## 4H-carborundum, magnesium-phosphorus pair (MgSi–PC), 4H polytype, charge +1, spin 1, on the quasi-cubic site of C and the quasi-cubic site of Si, about Cs symmetry, nucleus: P with 3 Si at 2.14 to 2.16 Å and 1 Mg at 2.36 Å, part of the defect, 3.19 Å from the atom with the most spin
r²SCAN on HSE06 geometries results
remark: the isotropic part lacks core polarization
³¹P isotropic hyperfine interaction a_iso: 112 MHz
anisotropic part of the ³¹P hyperfine tensor, (A∥ − a_iso)/2: 21.6 MHz

## cubic diamond (carbon), tin-vacancy complex (SnC–VC), charge +1, spin 1/2, about C2h symmetry, nucleus: C with 4 C at 1.51 to 1.56 Å, 1.51 Å from the atom with the most spin, mean of 4 alike
HSE06 hybrid DFT results
smallest-magnitude principal component of the carbon-13 HFC tensor: -6.03 MHz
¹³C hyperfine tensor eigenvalue with the second-largest absolute value: -10.3 MHz
¹³C hyperfine principal value Azz (largest in magnitude): -10.8 MHz
core-polarization contribution to the ¹³C isotropic hyperfine coupling constant: -0.35 MHz

## isolated HCl molecule on defect-free, free-standing hexagonal bilayer SiO2, in its well within the opening
r²SCAN+rVV10 results
opening enlargement, mean lateral displacement of the nearest O atoms away from the guest: -0.01 Å
opening enlargement, mean lateral displacement of the nearest Si atoms away from the guest: 0.02 Å

## ZnO (wurtzite), Ca content 25% of cation sites, (0001) film at +2% biaxial strain, one quasi-random Zn36Ca12O48 cell, single domain
r2SCAN meta-GGA results
remark: not checked against measurements
piezoelectric tensor component e33: 1.90 C m⁻²
piezoelectric tensor component e31: -0.48 C m⁻²
piezoelectric tensor component e15: -0.33 C m⁻²
piezoelectric stress constant e31,f of a clamped thin film: -1.88 C m⁻²